{"compound": "OsK₂Cs₂O₄", "space_group": "C2/m", "system": "(010) surface, 9.6 Å thick", "method": "r²SCAN", "electron affinity [eV]": 2.26}
{"compound": "Cu₄AgCa₂As₃", "space_group": "P4̄m2", "system": "neutral copper-on-arsenic antisite (4-fold site), 30-atom supercell, referenced to the pure elements", "method": "PET-MAD-S 1.6 (machine-learned potential)", "formation energy [eV]": 1.54}
{"compound": "NiCo₂Rh", "space_group": "I4/mmm", "method": "r²SCAN", "volume [Å³/atom]": 11.8}
{"compound": "Ni₄Ru₈VTi₃", "space_group": "I4/mmm", "method": "optB86b-vdW", "remark": "doubtful: it includes the strain energy of another functional's geometry", "formation energy [eV/atom]": -0.27}
{"compound": "Bi₂Ca₃NaH", "space_group": "Immm", "system": "(010) surface, 9.4 Å thick", "method": "HSE", "electron affinity [eV]": 2.01}
{"compound": "Sn₄Cu", "space_group": "P4/nbm", "system": "(101) surface, 8.6 Å thick", "method": "DFT-LDA", "remark": "doubtful", "density of states within about 0.2 eV of the Fermi level [states/eV per atom]": 0.380}
{"compound": "Zn₆MgO₇", "space_group": "Imm2", "system": "neutral oxygen self-interstitial, 28-atom supercell, referenced to the pure elements", "method": "GGA-PBEsol", "formation energy [eV]": 1.56}
{"compound": "MgCd2ZnSe4", "space_group": "P-42m", "method": "HSE", "theoretical widest gap near the Fermi level [eV]": 2.141, "theoretical gap between filled and empty levels [eV]": 2.141}
{"compound": "AuPt₃", "space_group": "Pmmm", "system": "(110) surface, 11.4 Å thick", "method": "HSE", "density of states within about 0.2 eV of the Fermi level [states/eV per atom]": 0.981}
{"compound": "Ga₅Zn₃Sr₂", "space_group": "P4̄m2", "system": "neutral vacancy on the strontium sublattice, 30-atom supercell, referenced to the pure elements", "method": "PET-MAD-S 1.6 (machine-learned potential)", "formation energy [eV]": 3.25}
{"compound": "KCoCl3", "space_group": "P63/mmc", "system": "(10-10) surface, 5.9 Å film", "method": "GGA-PBEsol", "magnetic moment [μB/atom]": 0.60}
{"compound": "In₂NiPd₉", "space_group": "P4/mmm", "method": "GGA-PBEsol", "remark": "doubtful", "spin polarisation near the Fermi level [%]": -13.44, "largest spin moment on one atom [μB]": 0.451}
{"compound": "CoZr₆Se₂", "space_group": "P31m", "system": "neutral hydrogen interstitial defect, 27 atoms/cell", "method": "r²SCAN", "density of states within about 0.4 eV of the Fermi level [states/eV per atom]": 0.629}
{"compound": "PtY₂Te", "space_group": "R3̄m", "method": "GGA-PBEsol", "elastic Debye temperature [K]": 221.5}
{"compound": "ZnIr₃Y₂", "space_group": "R3̄m", "system": "neutral iridium-on-yttrium antisite, 24 atoms/cell", "method": "PBEsol+U", "density of states within about 0.4 eV of the Fermi level [states/eV per atom]": 0.822}
{"compound": "CaPdGa2Ge", "space_group": "I4mm", "system": "(100) surface, 4.1 Å film", "method": "HSE", "work function [eV]": 3.61}
{"compound": "Ni4ZnAl", "space_group": "C2/m", "system": "(100) surface, 7.6 Å film", "method": "DFT-LDA", "remark": "doubtful: it includes the strain energy of another functional's geometry", "surface energy [J/m2]": 2.61}
{"compound": "BaOsBiO6", "space_group": "P312", "method": "TM", "density of states within about 0.4 eV of the Fermi level [states/eV per atom]": 0.346, "spin polarisation near the Fermi level [%]": 59.99, "largest spin moment on one atom [μB]": 0.755}
{"compound": "Ce₂LiO₃H", "space_group": "Immm", "system": "(100) surface, 8.6 Å thick", "method": "SevenNet-0 (machine-learned potential)", "surface energy [J/m2]": 1.00}
{"compound": "NiCoMn₂Ba₂P₄", "space_group": "C222", "method": "MACE-MPA-0 (machine-learned potential)", "volume [Å³/atom]": 18.5}
{"compound": "Ti2CuAu3", "space_group": "P4mm", "method": "GGA-PBEsol", "volume [Å³/atom]": 15.6}
{"compound": "Ba3CoTa2O9", "space_group": "P-3m1", "system": "Sn substituting for Ta, 1 in 4", "method": "HSEsol", "net spin moment of the cell [μB]": 7, "largest spin moment on one atom [μB]": 3.136}
{"compound": "Pb₂BaC₂O₆F₂", "space_group": "R3̄m", "system": "copper on the lead site, site fraction 1/8", "method": "rVV10", "net spin moment of the cell [μB]": 1, "largest spin moment on one atom [μB]": 0.573}
{"compound": "Cu₂AuPd₂", "system": "(001) film, ~9 Å slab cut parallel to {110} of the tetragonal parent structure, with Zn occupying the outermost Pd sites", "method": "HSEsol", "work function [eV]": 4.12}
{"compound": "NaRb₅O₂Te", "space_group": "P4/mmm", "system": "neutral vacancy on the rubidium sublattice (14-fold site), 36-atom supercell, referenced to the pure elements", "method": "N12", "remark": "doubtful: it includes the strain energy of another functional's geometry", "formation energy [eV]": 1.55}
{"compound": "LiIO3", "space_group": "P3", "system": "neutral I vacancy, 30-atom cell", "method": "GGA-PBEsol", "net spin moment of the cell [μB]": 0.999, "largest spin moment on one atom [μB]": 0.081}
{"compound": "α-Sn", "space_group": "Fd3̄m", "system": "substitutional zinc, site fraction 1/32", "method": "r²SCAN+rVV10", "remark": "doubtful", "density of states within about 0.4 eV of the Fermi level [states/eV per atom]": 0.244}
{"compound": "NaSe", "space_group": "P6₃/mmc", "system": "(112̄0) surface, 7.0 Å thick", "method": "HISS", "theoretical band gap [eV]": 2.00}
{"compound": "Hg₄Cd₂Se₅S", "space_group": "P1", "method": "GGA-PBEsol", "energy of mixing from CdHg2Se3 and CdHg2S3 in the Cc structure [meV/atom]": 2.956}
{"compound": "Mo5RuIrAl", "space_group": "Pmm2", "system": "neutral Mo-on-Ru antisite, 32-atom cell", "method": "r²SCAN+SOC", "density of states within about 0.4 eV of the Fermi level [states/eV per atom]": 0.634}
{"compound": "PtRhW", "space_group": "I4mm", "system": "(110) surface, 7.8 Å thick", "method": "PET-OMAD-S (machine-learned potential)", "surface energy [J/m2]": 2.83}
{"compound": "AlTi₂O₅", "space_group": "Cmcm", "method": "r²SCAN", "density of states within about 0.4 eV of the Fermi level [states/eV per atom]": 0.402}